Calculated properties

## Ti12SnBi3 (Pmmm)
DFT (r2SCAN) results
saturation magnetisation μ_0M_s: 0.43 T
spin polarization at EF: -17 %

## Ba2CeZrS6 (P21/c)
hybrid DFT (HSE06) results
theoretical minimum vertical gap between the valence and conduction bands: 2.29 eV
theoretical band gap with SOC: 2.00 eV

## Ti2TaIr (P4_2/mmc)
DFT (r2SCAN) results
net spin moment: 0.00 μ_B/atom

## Sc2Ti4Al3C3 (C2/c)
DFT (r2SCAN) results
stiffness matrix element C11: 285 GPa
stiffness matrix element C12: 69.0 GPa
stiffness matrix element C13: 46.1 GPa
stiffness matrix element C22: 282 GPa
stiffness matrix element C23: 46.1 GPa
stiffness matrix element C33: 263 GPa

## zinc-blende AlP (F-43m)
DFT (r2SCAN) results
splitting of the top two valence bands: 0.00 eV

## Sc2AuGe2 (P4/mbm)
DFT (r2SCAN) results
absorption cross section per unit volume of a small sphere in water from 400 to 700 nm: 14 μm²/μm³
absorption cross section per unit volume of a small sphere in water from 700 to 1350 nm: 5.5 μm²/μm³

## Ni2TiSn (P6_3/mmc)
DFT (r2SCAN) results
real part of the dielectric function at 633 nm: 9.8
Im(ε) at 633 nm: 29

## CsKAgP (P21/m)
hybrid DFT (HSE06) results
theoretical minimum vertical gap between the valence and conduction bands: 1.74 eV
theoretical band gap with SOC: 1.70 eV

## C15H22O2 (C2)
hybrid DFT (HSE06) results
theoretical band gap: 4.49 eV

## ScCrV2O6 (P1)
hybrid DFT (HSE06) results
theoretical minimum vertical gap between the valence and conduction bands: 2.84 eV

## EuY3(PO4)4 (Cm)
DFT (r2SCAN) results
E_f: -3.22 eV/atom

## TbNiGe2 (Cmcm)
DFT (r2SCAN) results
absorption cross section per unit volume of a small sphere in water from 400 to 700 nm: 15 μm²/μm³
absorption cross section per unit volume of a small sphere in water from 700 to 1350 nm: 6.8 μm²/μm³

## PbLa2Br8 (C2/m)
r2SCAN+rVV10 results
effective mass of electrons in the layer plane: 5.5 mₑ
density of states effective mass for electrons: 3.2 mₑ
300 K effective density of conduction-band states NC: 1.5e+20 per cm³
ΔE to next CB: 0.00 eV
hole eff. mass: 1.4 mₑ
in-plane hole effective mass: 0.91 mₑ

## EuH2SiO4 (I-42d), 151Eu Mössbauer spectroscopy
DFT (r2SCAN) results
isomer shift at Eu nuclei (EuF3 standard): -14.3 mm/s
europium nuclear quadrupole coupling e²Qq: -4.94 mm/s
EFG Vzz (Eu): -3.93 ×10²¹ V/m²
asymmetry parameter η of the Eu EFG tensor: 0.00

## YbPt(CO3)2 (P-1)
hybrid DFT (HSE06) results
theoretical band gap: 0.95 eV

## C26H34Cl2N6O4 (P-1)
hybrid DFT (HSE06) results
theoretical minimum vertical gap between the valence and conduction bands: 4.00 eV
theoretical band gap with SOC: 4.00 eV

## Sr3In8Ge3 (Immm)
DFT (r2SCAN) results
Ge 4p orbital occupancy per atom: 2.7
EF-referenced center of mass of the occupied Ge 4p partial DOS: -2.84 eV

## Ba2In (Pnma)
DFT (r2SCAN) results
net spin moment: 0.17 μ_B/atom

## Pt2HfIn (P6_3/mmc)
DFT (r2SCAN) results
Pt 5d contribution to N(EF) in states per eV per Pt atom: 0.20
Hf 5d contribution to N(EF) in states per eV per Hf atom: 0.69
In 5s contribution to N(EF) in states per eV per In atom: 0.029
In 5p contribution to N(EF) in states per eV per In atom: 0.50

## MgPt4Ge2 (P4_2/mnm)
DFT (r2SCAN) results
E_f: -0.46 eV/atom

## Eu3TaAs3O (Pnma)
r2SCAN+rVV10 results
Ta local moment: 0.07 Bohr magnetons
O local moment: -0.04 Bohr magnetons

## VIr2Al8 (Immm)
DFT (r2SCAN) results
EFG Vzz (V): 3.19 ×10²¹ V/m²
asymmetry parameter η of the V EFG tensor: 0.79
absolute value of eQV_zz/h at the vanadium nucleus: 4.01 MHz
highest zero-field quadrupole resonance frequency of the V nuclei: 0.803 MHz

## Na3La3ZrTe8 (R-3m)
r2SCAN+rVV10 results
energy above hull (E_hull): 36 meV atom⁻¹
cohesive energy: 4.30 eV/atom
mass per unit volume: 5.04 g/cm^3
SOC-corrected formation energy: -1.485 eV/atom

## CaRhTeO6 (P-31c)
DFT (r2SCAN) results
electron effective mass in the ab plane: 5.1 mₑ
electron m* (∥ c): 6.9 mₑ